Simulation summary

formula	space group	observed	theory	result
MgZnGe2AsP3	P1	-	r²SCAN+rVV10	density 3.91 g/cm³; energy above competing phases 27 meV/atom; cohesive energy 3.47 eV/atom
AlAuMg	F-43m	-	r2SCAN	density 6.95 g/cm³; energy above competing phases 65 meV/atom; cohesive energy 3.36 eV/atom; states at Fermi level 0.38 per eV per atom
Al4AgNa3O8	P-4	-	r2SCAN	density 3.49 g/cm³; energy above competing phases 32 meV/atom; cohesive energy 5.32 eV/atom
W4Bi2SeS7Cl6	P3	-	r2SCAN	density 5.61 g/cm³; energy above competing phases 28 meV/atom; cohesive energy 4.33 eV/atom
RuNiCaB2	I-4m2	-	r2SCAN	density 5.36 g/cm³; energy above competing phases -38 meV/atom; cohesive energy 5.54 eV/atom; states at Fermi level 0.14 per eV per atom
Zn3Cs2S4	Ibam	density = 4.22 g/cm³ (Cs2Mn3S4 type, directly measured density)	r2SCAN	density 4.23 g/cm³; energy above competing phases -35 meV/atom; cohesive energy 3.13 eV/atom
Cs2SiF6	Fm-3m	-	r²SCAN+rVV10	density 4.02 g/cm³; energy above competing phases -84 meV/atom; cohesive energy 4.77 eV/atom
B3 BeS	-	density = 2.36 g/cm³ (ZnS type), cohesive energy = 199.7 kcal/mol, or 4.33 eV per atom	r2SCAN	density 2.36 g/cm³; energy above competing phases -1222 meV/atom; cohesive energy 4.60 eV/atom
RuDyB2	Pnma	-	PBEsol	density 9.78 g/cm³; energy above competing phases -29 meV/atom; states at Fermi level 0.65 per eV per atom
Ni3Mn5Zr4	Amm2	-	r2SCAN	density 7.31 g/cm³; energy above competing phases 42 meV/atom; cohesive energy 4.64 eV/atom; states at Fermi level 0.76 per eV per atom
Er4Mg3Si2	P2/m	-	r2SCAN	density 6.14 g/cm³; energy above competing phases 95 meV/atom; states at Fermi level 0.52 per eV per atom
SnZn2S4	I-4	-	r2SCAN	density 4.00 g/cm³; energy above competing phases 45 meV/atom; cohesive energy 3.30 eV/atom